crystal  space group  method  V/N [Å3/atom]
LuInPbCl6  P312, No. 149  SevenNet-0 (machine-learned potential)  34